Calculated properties

DFT (r2SCAN) run on GdMoO4Cl in C2/m, (001) surface, ending in O over Mo finished: calculated band gap energy at the crystal face = 3.07 eV
DFT (r2SCAN) run on CaAl₁₂O₁₉(101̄0) surface in P6₃mc, Ca (out of CaAl₆O₂) termination above O, a half-occupied layer of O, Al₆O₂ (out of CaAl₆O₂) and 2 O finished: calculated band gap energy at the crystal face = 4.11 eV
DFT (r2SCAN) run on BaTi₂O₅(010) surface in Pnma, BaTi₂O₅ termination above BaTi₂O₅ finished: calculated band gap energy at the crystal face = 3.00 eV
r2SCAN+U run on Sr₃NiScO₆(111̄) surface in C2/c, 2 Sr termination above O finished: calculated band gap energy at the crystal face = 0.80 eV